Computed values

Crystal & Space group & System & Functional & Remark & Result & experiment \\
\hline
rhombohedral Cr2(SO4)3 (chromium(III) sulphate) & R-3, #148 & at 600 K & r²SCAN+U & - & 4ph percentage of the scattering rate of heat-carrying modes 18; 100 × κC/(κP + κC) 40 & - \\
trigonal NaTlOsBr6 & P-31c, #163 & - & r²SCAN+rVV10 & - & average Bader charge of Na 0.87 e; average Bader charge of Tl 0.73 e; average Bader charge of Os 1.14 e; average Bader charge of Br -0.46 e & - \\
rhombohedral Pb4HgF10 & R-3m, #166 & - & r²SCAN & - & principal EFG component Vzz at the Hg site -9.35 ×10²¹ V/m²; EFG asymmetry (Hg) 0.00; Hg quadrupolar coupling magnitude 87.5 MHz; highest NQR transition frequency for Hg 43.8 MHz & - \\
amorphous HfO2 & - & holes trapped by the film itself, mean over sites & HSE06 & this method missed its lab check; a learned potential made the glass; only 1 of 6 sites gave a value & vertical defect level above Ev, charge state +1 to +2 -0.22 eV; Ec − E_vert(+1→+2) 5.85 eV & - \\
orthorhombic Cu3VSe2S2 & Cmm2, #35 & - & r²SCAN & - & polaron mass for holes 0.79 m_0 & - \\
trigonal LaNb7O19 & P321, #150 & electrons & r²SCAN + spin-orbit coupling & - & Seebeck coefficient at 600 K and a carrier concentration of 1e+18 cm⁻³ -687 uV/K; Seebeck coefficient at 600 K and a carrier concentration of 1e+19 cm⁻³ -488 uV/K; Seebeck coefficient at 600 K and a carrier concentration of 1e+20 cm⁻³ -289 uV/K; Seebeck coefficient at 600 K and a carrier concentration of 1e+21 cm⁻³ -83 uV/K & - \\
rhombohedral CaMg2Au2Zn2 & R-3m, #166 & - & r²SCAN & - & principal EFG component Vzz at the Au site 21.2 ×10²¹ V/m²; EFG asymmetry (Au) 0.00; Au quadrupolar coupling magnitude 280 MHz; highest NQR transition frequency for Au 140 MHz & - \\
ceria (CeO2) & Fm-3m & on the r2SCAN structure & HLE17 & - & calculated band-gap energy 1.62 eV & band gap 3.15 eV \\
cubic ZnBe3Te4 & P-43m, #215 & interstitial Be (Be_i), in the growth that favours it most & r²SCAN with HSE06 band edges & further charges may be stable & defect formation energy ΔHD,q (q = +1, EF = EV) 1.64 eV; defect formation energy ΔHD,q (q = 0, EF = EV) 3.03 eV & - \\
monoclinic Zn4MnSe5 & Cm, #8 & - & r²SCAN & - & Se rms displacement from equilibrium along a, ⟨u_a²⟩^(1/2), at 298 K 0.101 angstrom; root-mean-square displacement of selenium atoms along b at 298 K 0.103 angstrom; u_rms,∥c(Se, 298 K) 0.102 angstrom & - \\
monoclinic AsTe2 & C2/m, #12 & - & r²SCAN+rVV10 & - & unscreened plasma energy (minimum over polarisation directions) 2.89 eV; position of the lowest plasmon resonance 17.37 eV; hyperbolic spectral bandwidth Δ(ħω) 0.17 eV & - \\
La7TcCl12 & R-3 & - & r²SCAN+rVV10 & - & energy above hull (E_hull) 54 meV/atom; energy of cohesion 4.86 eV/atom; ρ 3.83 g/cm³ & - \\
α-quartz silicon dioxide & P3221, #154 & Al–Al complex (Al_Si–Al_Si) & HSE06 & the host may rearrange around Al_Si–Al_Si(+1) & (+1/0) level relative to the valence band maximum 0.23 eV; (+1/0) level's depth below the conduction band minimum 7.58 eV & - \\
orthorhombic SrBiO2Br & Cmcm, #63 & - & r²SCAN & - & polaron effective mass m*p (electron) 1.5 m_0 & - \\
tetragonal CuScOSe & P4/nmm, #129 & electrons & HSE06 + spin-orbit coupling & - & Seebeck coefficient at 300 K and a carrier concentration of 1e+18 cm⁻³ -663 uV/K; Seebeck coefficient at 300 K and a carrier concentration of 1e+19 cm⁻³ -465 uV/K; Seebeck coefficient at 300 K and a carrier concentration of 1e+20 cm⁻³ -271 uV/K; Seebeck coefficient at 300 K and a carrier concentration of 1e+21 cm⁻³ -104 uV/K & - \\
orthorhombic AgAlTe2 (silver aluminium telluride) & Pmn21, #31 & - & r²SCAN+rVV10 & - & rms vibrational amplitude of silver along a single axis at T = 298 K 0.197 angstrom; rms vibrational amplitude of aluminum along a single axis at T = 298 K 0.127 angstrom; rms vibrational amplitude of tellurium along a single axis at T = 298 K 0.140 angstrom & - \\
monoclinic IrO(Se2O5)(SeO3) & Cc, #9 & - & r²SCAN+rVV10 & - & modulus of the Ir atomic spin moment with SO coupling 0.23 Bohr magnetons; total ms (with SOC) 0.75 μB per formula unit & - \\
rhombohedral CoNi2Cu & R-3m, #166 & - & r²SCAN + spin-orbit coupling & - & orbital moment per Co atom (M ∥ a) 0.078 Bohr magnetons & - \\
Ge–Sb–Se glass (21 at.% Ge, 36 at.% Sb and 43 at.% Se) & - & - & r²SCAN with HSE06's shift & a learned potential made the glass; this method failed a lab check: Tauc gap, between like materials & calculated Tauc gap 0.693 eV & - \\
orthorhombic K2CdPb & Cmcm, #63 & - & r²SCAN + spin-orbit coupling & The undoped crystal's own electrons and holes change the coefficient by 10 μV/K or more up to 10¹⁸ per cm³ at 300 K, up to 10¹⁹ at 600 K and up to 10²⁰ at 900 K, and the second set's often at heavier doping and lower temperature too. Those values hang on the gap, and on giving electrons and holes the same relaxation time. r2SCAN usually makes a gap too narrow. HSE06 gives these bands a gap of 0.36 eV & intrinsic thermopower at 300 K -57 uV/K & - \\
orthorhombic SrZrSe3 (strontium zirconium selenide) & Pnma, #62 & - & HSE06 + spin-orbit coupling & - & 300 K conductivity-to-relaxation-time ratio (undoped) 1.7e-06 ×10¹⁸ per Ω m s & - \\
monoclinic Co2FeSe4 & C2/m, #12 & - & r²SCAN + spin-orbit coupling & - & magnetocrystalline anisotropy coefficient 0.22 MJ/m³; E_MAE 0.17 meV per magnetic atom & - \\
P21/m NbSe3(001) on I-42d ZnSnAs2(110) & - & - & r²SCAN+rVV10 & this method failed a lab check: work of separation & work of separation 0.40 J/m2 & - \\
V6MoMn5 & Immm & - & r²SCAN + spin-orbit coupling & - & magnetocrystalline anisotropy coefficient 0.023 MJ/m³; E_MAE 0.0021 meV per magnetic atom & - \\
LaPd4Au & Cmmm & - & r²SCAN & - & Au quadrupolar coupling magnitude 362 MHz; highest NQR transition frequency for Au 200 MHz & - \\
ilmenite-type LN & R-3, #148 & Nb-on-Li antisite (Nb_Li), in the growth that favours it most & r²SCAN with HSE06 band edges & further charges may be stable & defect formation energy ΔHD,q (q = -2, EF = EV) 11.70 eV; defect formation energy ΔHD,q (q = -3, EF = EV) 16.55 eV; defect formation energy ΔHD,q (q = -4, EF = EV) 21.58 eV & - \\
Ca4Cu3Zn2P5 & P63/mmc & electrons & r²SCAN + spin-orbit coupling & The undoped crystal's own electrons and holes change the coefficient by 10 μV/K or more up to 10¹⁹ per cm³ at 300 K, up to 10²⁰ at 600 K and up to 10²⁰ at 900 K, and the second set's often at heavier doping and lower temperature too. Those values, of which some even have their sign reversed, hang on the gap, and on giving electrons and holes the same relaxation time. r2SCAN usually makes a gap too narrow. HSE06 gives these bands a gap of 0.59 eV & (S²σ/τ)_max at T = 300 K 11 ×10¹⁰ W/(m K² s); (S²σ/τ)_max at T = 600 K 37 ×10¹⁰ W/(m K² s); (S²σ/τ)_max at T = 900 K 62 ×10¹⁰ W/(m K² s) & - \\
tetragonal Sr2MgMoO6 (strontium magnesium molybdenum oxide) & I4/m, #87 & Li replacing Mg (Li_Mg), in the growth that favours it most & r²SCAN with HSE06 band edges & - & formation energy (EF = Eg/2) 0.19 eV & - \\
orthorhombic Ti3Sn2O10 & Cmm2, #35 & electrons & HSE06 + spin-orbit coupling & - & (S²σ/τ)_max at T = 600 K subject to abs(S) ≥ 100 μV/K 11 ×10¹⁰ W/(m K² s) & - \\
monoclinic TlTi5Se8 & C2/m, #12 & - & r²SCAN + spin-orbit coupling & - & orbital contribution to the Tl magnetic moment with spins oriented along [1 0 0.64] -0.006 Bohr magnetons; m_orb(Tl) for M ∥ b -0.009 Bohr magnetons & - \\
BiP4O12 & C2/c & - & r²SCAN & - & electron effective mass 19.00 m_0 & - \\
Hf2AuAl2 & C2/m & - & r²SCAN & - & principal EFG component Vzz at the Au site 17.4 ×10²¹ V/m²; EFG asymmetry (Au) 0.18; Au quadrupolar coupling magnitude 230 MHz; highest NQR transition frequency for Au 116 MHz & - \\